Computed values

AlAs (F-43m) with Si replacing 1.56% of the Al atoms (3.4×10²⁰ cm⁻³), periodic array of neutral dopants, at the undoped r2SCAN lattice
functional: r²SCAN
remark: not checked against measurements
SOC-induced change in E$_F$ − E$_{CBM}$ (undoped host, rigid-band approximation, same electron concentration): 0.000 eV